Crystal; Symmetry; System; Theory; Density of states within about 0.2 eV of the Fermi level [states/eV per atom]; Energy relative to the unstrained cell [meV/atom]; Mean in-plane stress, positive in tension [GPa]
Li4Cu2GeSb; P-4m2; +3.6% biaxial strain in the (100) plane, other dimensions held; DFT (PBE); 0.220; 14.74; 4.202